First-principles data

[r2SCAN+rVV10] I41md NbP(101) on P63/mmc CaIn2P2(0001), fit 2 (remark: this method failed a lab check: work of separation): work of separation = 1.94 J/m²
[r2SCAN+rVV10] ScRh₃ (111) [Pm-3m] covered by ZrRh₃ (111) [Pm-3m]: work of separation = 4.90 J/m², shortest distance across = 2.75 Å, contact potential = 0.216 eV
[r2SCAN+rVV10] Ca₃VN₃ (010) [Cmcm] covered by platinum (111) [Fm-3m] (remark: this method failed a lab check: work of separation): work of separation = 2.11 J/m²
[r2SCAN+rVV10] F-43m LiZnN(110) on Pm-3m SrTiO3(110): work of separation = 1.27 J/m², shortest distance across = 1.77 Å, interface dipole = -0.662 eV
[r2SCAN+rVV10] Ru₇B₃ (0001) [P6₃mc] covered by aluminum (111) [Fm-3m]: work of separation = 4.93 J/m², shortest distance across = 2.42 Å, contact potential = -0.575 eV
[r2SCAN+rVV10] ruthenium (0001) deposited on molybdenum mononitride (10−11) (δ-MoN structure): work of separation = 3.98 J/m², work of adhesion (at most twice the metal's surface energy) = 3.98 J/m², contact angle = 76.9 degrees, spacing = 1.73 Å
[r2SCAN+rVV10] tungsten diselenide (0001) [P6₃/mmc] covered by platinum (111) [Fm-3m] (remark: this method failed a lab check: work of separation): work of separation = 1.04 J/m²
[r2SCAN+rVV10] tin telluride (100) [Fm-3m] covered by magnesium germanium phosphide (001) [I-42d], lattice match 2: work of separation = 0.817 J/m², shortest distance across = 2.51 Å, interface dipole = 0.920 eV
[r2SCAN+rVV10] hafnium pentatelluride (010) [Cmcm] covered by tin (110) [I4₁/amd]: work of separation = 0.281 J/m², shortest distance across = 3.52 Å, contact potential = -0.0735 eV
[r2SCAN+rVV10] carbon (100) [Fd-3m] covered by niobium (110) [Im-3m], lattice match 3 (remark: this method failed a lab check: work of separation): work of separation = 4.85 J/m²
[r2SCAN+rVV10] Ru(0001) on TiO2(100) (rutile structure) (remark: this method failed a lab check: a work of adhesion's change between two substrates): work of separation = 1.38 J/m², work of adhesion (at most twice the metal's surface energy) = 1.38 J/m², contact angle = 125 degrees
[r2SCAN+rVV10] CuBS₂ (110) [I-42d] covered by CuAu₃ (100) [Pm-3m] (remark: this method failed a lab check: work of separation): work of separation = 1.15 J/m²
[r2SCAN+rVV10] lanthanum dihydride (111) [Fm-3m] covered by titanium trialuminide (101) [I4/mmm]: work of separation = 2.08 J/m², shortest distance across = 1.88 Å, contact potential = 1.87 eV
[r2SCAN+rVV10] calcium zirconate (010) [Pnma] covered by zinc germanium arsenide (100) [I-42d]: work of separation = 1.19 J/m², shortest distance across = 1.80 Å, interface dipole = 0.638 eV
[r2SCAN+rVV10] HoNiSb (110) [F-43m] covered by potassium tantalate (110) [Pm-3m]: work of separation = 1.50 J/m², shortest distance across = 1.99 Å, interface dipole = -1.35 eV
[r2SCAN+rVV10] R-3m Sb2Te2Se(0001) on Fm-3m ZrO2(111): work of separation = 0.306 J/m², shortest distance across = 3.26 Å, interface dipole = 0.00551 eV
[r2SCAN+rVV10] iron (110) [Im-3m] covered by ScNi₂ (110) [Fd-3m]: work of separation = 4.30 J/m², shortest distance across = 2.18 Å, contact potential = -0.807 eV
[r2SCAN+rVV10] vanadium aluminum carbide (10-10) [P6₃/mmc] covered by CuAl (11-2) [C2/m]: work of separation = 2.39 J/m², shortest distance across = 2.06 Å, contact potential = 0.0665 eV
[r2SCAN+rVV10] magnesium silicon nitride (100) [Pna2₁] covered by CaNb₂O₄ (011) [Pbcm]: work of separation = 2.20 J/m², shortest distance across = 2.02 Å, interface dipole = -0.857 eV
[r2SCAN+rVV10] Fm-3m BaS(100) on P63/mmc TlInS2(0001): work of separation = 0.246 J/m², shortest distance across = 3.44 Å, interface dipole = -0.354 eV
[r2SCAN+rVV10] barium stannate (100) [Pm-3m] covered by zinc rhodium oxide (100) [Fd-3m]: work of separation = 1.95 J/m², shortest distance across = 1.96 Å, interface dipole = -0.312 eV
[r2SCAN+rVV10] niobium (110) deposited on yttrium fluoride (111) (β-YF3 structure) (remark: this method failed a lab check: a work of adhesion's change between two substrates): work of separation = 0.930 J/m², work of adhesion (at most twice the metal's surface energy) = 0.934 J/m², contact angle = 129 degrees
[r2SCAN+rVV10] cadmium telluride (100) [F-43m] covered by sodium fluoride (100) [Fm-3m]: work of separation = 0.312 J/m², shortest distance across = 2.38 Å, interface dipole = -1.36 eV
[r2SCAN+rVV10] copper(I) iodide (10-10) [P6₃mc] covered by tantalum (110) [Im-3m] (remark: this method failed a lab check: work of separation): work of separation = 2.33 J/m²